{"compound": "monoclinic Li₃PaS₄", "space_group": "P2/c, monoclinic", "method": "r²SCAN", "density [g/cm³]": 4.06, "energy above competing phases [meV/atom]": -58, "cohesive energy [eV/atom]": 4.54}
{"compound": "cubic Y₁₂Co₆Te", "space_group": "Im3̄, cubic", "method": "r²SCAN", "density [g/cm³]": 5.54, "energy above competing phases [meV/atom]": 31, "cohesive energy [eV/atom]": 4.43, "states at Fermi level [per eV per atom]": 0.57}
{"compound": "orthorhombic LiCoMnO₄", "space_group": "Imma, orthorhombic", "method": "r²SCAN", "density [g/cm³]": 4.76, "energy above competing phases [meV/atom]": -36, "cohesive energy [eV/atom]": 4.91}
{"compound": "Ti₅Al₂C₃ MAX phase", "method": "r²SCAN", "density [g/cm³]": 4.16, "energy above competing phases [meV/atom]": 0, "cohesive energy [eV/atom]": 6.19, "states at Fermi level [per eV per atom]": 0.31}
{"compound": "chalcopyrite copper indium telluride", "method": "r2SCAN+rVV10", "density [g/cm³]": 6.03, "energy above competing phases [meV/atom]": -29, "cohesive energy [eV/atom]": 3.26, "expt.": "density 6.1 g/cm³ (chalcopyrite), cohesive energy 2.78 eV per atom (mass spectrometry)"}
{"compound": "ScC", "space_group": "I4/mmm", "method": "r²SCAN", "density [g/cm³]": 3.37, "cohesive energy [eV/atom]": 6.01, "states at Fermi level [per eV per atom]": 0.357, "expt.": "ScC (Fm-3m): density 3.59 g/cm³"}
{"compound": "Ag2BeSnTe4", "space_group": "I-42m", "method": "r2SCAN+rVV10", "density [g/cm³]": 5.95, "energy above competing phases [meV/atom]": 59, "cohesive energy [eV/atom]": 3.14}
{"compound": "monoclinic PbTi₂O₆", "space_group": "C2/m, monoclinic", "method": "r2SCAN+U", "density [g/cm³]": 6.09, "energy above competing phases [meV/atom]": 19}
{"compound": "beta-GaO(OH)", "space_group": "Pmn21", "method": "r²SCAN", "density [g/cm³]": 5.41, "energy above competing phases [meV/atom]": 14, "cohesive energy [eV/atom]": 4.42, "expt.": "GaO(OH) (orthorhombic, Pnma): density 5.23 g/cm³ (298 K)"}
{"compound": "spinel zinc indate", "space_group": "Fd3̄m, cubic", "method": "r²SCAN", "density [g/cm³]": 6.71, "energy above competing phases [meV/atom]": 33, "cohesive energy [eV/atom]": 4.28}
{"compound": "magnesium aluminate spinel", "space_group": "Fd3̄m, cubic", "method": "SCAN", "density [g/cm³]": 3.61, "expt.": "density 3.6 g/cm³"}
{"compound": "tetragonal Zr₂Zn", "space_group": "I4/mmm, tetragonal", "method": "r²SCAN", "density [g/cm³]": 6.72, "energy above competing phases [meV/atom]": 18, "cohesive energy [eV/atom]": 4.48, "states at Fermi level [per eV per atom]": 0.945}
{"compound": "cubic MgFeCr₄O₈", "space_group": "F4̄3m, cubic", "method": "r2SCAN+U", "density [g/cm³]": 4.71, "energy above competing phases [meV/atom]": 2}
{"compound": "monoclinic AsSe₂", "space_group": "P2₁, monoclinic", "method": "r2SCAN+rVV10", "density [g/cm³]": 5.03, "energy above competing phases [meV/atom]": 21, "cohesive energy [eV/atom]": 2.91}
{"compound": "A15 Mo₃Sn", "method": "r²SCAN", "density [g/cm³]": 10.22, "energy above competing phases [meV/atom]": 55, "cohesive energy [eV/atom]": 4.98, "states at Fermi level [per eV per atom]": 0.55}
{"compound": "rhombohedral Ti₃C₂H", "space_group": "R3m, rhombohedral", "method": "r²SCAN", "density [g/cm³]": 4.56, "energy above competing phases [meV/atom]": 17, "cohesive energy [eV/atom]": 6.15, "states at Fermi level [per eV per atom]": 0.38}